r2SCAN with HSE06 band edges predicts that Sn on Ga's site in Ba4Ga2O7 (space group P21/c) (site 4e at 0.07 0.07 0.2, in the growth that favours it most) (remark: further charges may be stable) has a formation energy with the Fermi level at midgap of 0.71 eV.